DFT results

crystal, symmetry, system, theory, remark, result
silicon, Fd-3m, under [100] uniaxial compressive stress, r²SCAN, -, strain perpendicular to both the compression axis and [010] at 12% axial shortening 4.0 %; strain perpendicular to both the compression axis and [010] at 14% axial shortening 4.8 %; strain perpendicular to both the compression axis and [010] at 16% axial shortening 5.7 %; strain perpendicular to both the compression axis and [010] at 18% axial shortening 6.5 %; strain perpendicular to both the compression axis and [010] at 20% axial shortening 7.4 %; strain perpendicular to both the compression axis and [010] at 22% axial shortening 8.3 %
gallium nitride, P6_3mc, "wurtzite phase, tensile loading in the [0001] direction under 4 GPa constant confining pressure, remaining stresses relaxed, stress and strain measured from the hydrostatically compressed state", r²SCAN, -, lateral strain normal to both the tensile axis and [2-1-10] at 15% elongation -1.5 %; lateral strain normal to both the tensile axis and [2-1-10] at 16.2% elongation -1.4 %; lateral strain normal to both the tensile axis and [2-1-10] at 17.5% elongation -1.3 %
aluminum nitride, P6_3mc, "B4 structure, tensile axis ∥ [10-11], uniaxial stress state", r²SCAN, -, [-12-10] lateral strain at a longitudinal tensile strain of 1% -0.2 %; [-12-10] lateral strain at a longitudinal tensile strain of 2.5% -0.5 %; [-12-10] lateral strain at a longitudinal tensile strain of 5% -0.9 %; [-12-10] lateral strain at a longitudinal tensile strain of 7.5% -1.2 %; [-12-10] lateral strain at a longitudinal tensile strain of 10% -1.5 %; [-12-10] lateral strain at a longitudinal tensile strain of 12.5% -1.6 %
gallium arsenide, F-43m, "tensile loading in the [100] direction, uniaxial stress state", r²SCAN, -, lateral strain normal to both the tensile axis and [010] at 30% elongation -5.0 %; lateral strain normal to both the tensile axis and [010] at 32.5% elongation -5.5 %; lateral strain normal to both the tensile axis and [010] at 35% elongation -6.2 %
silicon nitride, P6_3/m, "β-Si3N4-type phase, compressive loading in the [2-1-10] direction, remaining stresses relaxed to zero", r²SCAN, -, strain perpendicular to both the compression axis and [0001] at 12% axial shortening 4.7 %; strain perpendicular to both the compression axis and [0001] at 14% axial shortening 5.4 %; strain perpendicular to both the compression axis and [0001] at 14.2% axial shortening 5.5 %
tantalum, Im-3m, "tensile loading in the [210] direction, uniaxial stress state", r²SCAN, -, [001] lateral strain at a longitudinal tensile strain of 1% -0.4 %; [001] lateral strain at a longitudinal tensile strain of 2.5% -1.0 %; [001] lateral strain at a longitudinal tensile strain of 5% -2.0 %; [001] lateral strain at a longitudinal tensile strain of 7.5% -3.1 %; [001] lateral strain at a longitudinal tensile strain of 10% -5.3 %; [001] lateral strain at a longitudinal tensile strain of 12.5% -7.0 %
aluminum, Fm-3m, under [111] uniaxial compressive stress, r²SCAN, -, strain perpendicular to both the compression axis and [1-10] at 12% axial shortening 5.7 %
molybdenum, Im-3m, under [111] uniaxial compressive stress, r²SCAN, past the first instability in r2SCAN, transverse strain ε_[1-10] under an applied compressive strain of 24% 10.6 %; transverse strain ε_[1-10] under an applied compressive strain of 26% 12.0 %; transverse strain ε_[1-10] under an applied compressive strain of 28% 14.0 %; transverse strain ε_[1-10] under an applied compressive strain of 30% 16.0 %
tungsten disilicide, I4/mmm, "C11b, uniaxial tension along [100] superimposed on a constant 8 GPa hydrostatic pressure, remaining stresses relaxed, stress and strain zeroed at the hydrostatic state", r²SCAN, -, [010] lateral strain at a longitudinal tensile strain of 1% -0.2 %; [010] lateral strain at a longitudinal tensile strain of 2.5% -0.6 %; [010] lateral strain at a longitudinal tensile strain of 5% -1.3 %; [010] lateral strain at a longitudinal tensile strain of 7.5% -1.8 %; [010] lateral strain at a longitudinal tensile strain of 10% -2.5 %; [010] lateral strain at a longitudinal tensile strain of 12.5% -3.2 %
copper, Fm-3m, under [111] uniaxial compressive stress, r²SCAN, past the first instability in r2SCAN, strain perpendicular to both the compression axis and [1-10] at 14% axial shortening 7.0 %; strain perpendicular to both the compression axis and [1-10] at 16% axial shortening 8.9 %; strain perpendicular to both the compression axis and [1-10] at 18% axial shortening 11.0 %; strain perpendicular to both the compression axis and [1-10] at 20% axial shortening 13.4 %
tantalum nitride, P-6m2, "WC prototype, tensile loading in the [0001] direction at fixed hydrostatic pressure P = 8 GPa, other stresses relaxed, stress and strain referenced to equilibrium at P", r²SCAN, -, [2-1-10] lateral strain at a longitudinal tensile strain of 1% -0.2 %; [2-1-10] lateral strain at a longitudinal tensile strain of 2.5% -0.4 %; [2-1-10] lateral strain at a longitudinal tensile strain of 5% -0.8 %; [2-1-10] lateral strain at a longitudinal tensile strain of 7.5% -1.1 %; [2-1-10] lateral strain at a longitudinal tensile strain of 10% -1.4 %; [2-1-10] lateral strain at a longitudinal tensile strain of 12.5% -1.6 %
alumina, R-3c, "corundum-type, under uniaxial compressive stress along [0001]", r²SCAN, -, strain perpendicular to both the compression axis and [2-1-10] at 12% axial shortening 2.9 %; strain perpendicular to both the compression axis and [2-1-10] at 14% axial shortening 3.5 %; strain perpendicular to both the compression axis and [2-1-10] at 16% axial shortening 4.2 %; strain perpendicular to both the compression axis and [2-1-10] at 18% axial shortening 4.8 %; strain perpendicular to both the compression axis and [2-1-10] at 20% axial shortening 5.6 %; strain perpendicular to both the compression axis and [2-1-10] at 22% axial shortening 6.4 %